First-principles data

Q: What does r2SCAN+rVV10 give for wz-AlN:Sr,Ti with 8.33% Sr and 8.33% Ti as percentages of all cation sites (stress-free, Al40Sr4Ti4N48 SQS supercell, one configuration) (remark: not checked against measurements)?
A: The lattice constant a is 3.193 Å and the lattice constant c is 5.062 Å.

Task: estimate the DFT-PBEsol result for polar orthorhombic (Pca21) HfO2 with Mg on 3.12% of the cation sites and compensating vacancies on 1.56% of the O sites ((111) film at -2% biaxial strain, one quasi-random Hf31MgO63 cell) (remark: not checked against measurements).
Answer: lattice constant a 5.177 Å, lattice constant b 4.988 Å and lattice constant c 5.021 Å

Q: What does r2SCAN+rVV10 give for a (110) superlattice composed of the perovskites SrTiO3 and SrHfO3 (period of 1 + 1 cation layers, stress-free P21 structure, a ≤ b in pseudocubic notation) (remark: not checked against measurements)?
A: The lattice constant a is 3.977 Å, the lattice constant b is 3.981 Å, the lattice constant c is 4.045 Å, the volume per formula unit is 64.05 Å³, the mean bond angle at the anions that join octahedra is 163.0 degrees and the largest deviation of a cell angle from 90° is 0.2 degrees.

Q: What does DFT-r2SCAN give for wz-AlN:Ca,V with 4.17% Ca and 2.08% V as percentages of all cation sites (stress-free, Al45Ca2VN48 SQS supercell, one configuration) (remark: not checked against measurements)?
A: The lattice constant a is 3.138 Å and the lattice constant c is 5.007 Å.

Q: What does r2SCAN+rVV10 give for ZB ZnO containing 25% calcium (cation basis) (stress-free, Zn36Ca12O48 SQS supercell, one configuration) (remark: not checked against measurements)?
A: The lattice constant a is 4.683 Å.

Task: estimate the DFT-PBEsol result for an anatase TiO2 supercell of 8 formula units with 2 Y substituting for Ti and 2 F for O (lowest-energy arrangement identified, zero stress, space group P-1, ideal anatase cell setting with a ≤ b) (remark: not checked against measurements; the anatase cell is partly reconstructed).
Answer: lattice constant a 3.660 Å, lattice constant b 3.744 Å, lattice constant c 10.774 Å, volume per formula unit 36.46 Å³ and largest deviation of a cell angle from 90° 8.9 degrees

Q: What does DFT-PBEsol give for zinc blende ZnO with Li on 16.7% of the cation sites and B on 16.7% of the cation sites (stress-free, one quasi-random Zn32Li8B8O48 cell) (remark: not checked against measurements)?
A: The lattice constant a is 4.402 Å.

Task: estimate the r2SCAN+rVV10 result for Mg/Ti co-doped zinc-blende GaN (25% Mg and 25% Ti, as fractions of cation sites) (stress-free, Ga24Mg12Ti12N48 SQS supercell, one configuration) (remark: not checked against measurements).
Answer: lattice constant a 4.564 Å

Q: What does DFT-r2SCAN give for Na/Al co-doped zinc-blende ZnO (16.7% Na and 16.7% Al, as fractions of cation sites) (stress-free, Zn32Na8Al8O48 SQS supercell, one configuration) (remark: not checked against measurements)?
A: The lattice constant a is 4.573 Å.

Task: estimate the DFT (LDA) result for wz-AlN:B,Y with 4.17% B and 4.17% Y as percentages of all cation sites (stress-free, Al44B2Y2N48 SQS supercell, one configuration) (remark: not checked against measurements).
Answer: lattice constant a 3.094 Å and lattice constant c 4.944 Å

Q: What does r2SCAN+rVV10 give for polar Pca2₁ Hf0.5Zr0.5O2 containing Al on 6.25% of cation sites together with compensating O-site vacancies on 1.56% of O sites ((001) growth plane, +1% biaxial strain, disorder represented by a single quasi-random Hf15Zr15Al2O63 supercell) (remark: not checked against measurements)?
A: The lattice constant a is 5.293 Å, the lattice constant b is 5.069 Å and the lattice constant c is 5.023 Å.

Task: estimate the DFT-r2SCAN result for polar Pca2₁ Hf0.5Zr0.5O2 containing Ga on 12.5% of cation sites together with compensating O-site vacancies on 3.12% of O sites ((001) growth plane, -2% biaxial strain, disorder represented by a single quasi-random Hf14Zr14Ga4O62 supercell) (remark: not checked against measurements).
Answer: lattice constant a 5.166 Å, lattice constant b 4.926 Å and lattice constant c 5.137 Å